When adsorbed HCHO on W(110) is calculated with rev-vdW-DF2, the shortest C–W bond length between adsorbate and surface is 2.26 Å, the shortest H–W bond length between adsorbate and surface is 2.10 Å, the shortest O–W bond length between adsorbate and surface is 2.08 Å, the longest intra-adsorbate C-H bond length is 1.15 Å and the d(C–O) in the adsorbate is 1.46 Å.